We ran r²SCAN on an O atom (bonded to 2 Ga and 1 Zn at 1.82 to 1.95 Å) in a-InGaZnO$_{4}$ (cooling rate 3 K/ps) (defect-free, quenched sample 7) (remark: such values missed their lab check; a learned potential made the glass) and found that its C_Q(¹⁷O) is 4.77 MHz and its quadrupole asymmetry parameter η is 0.10.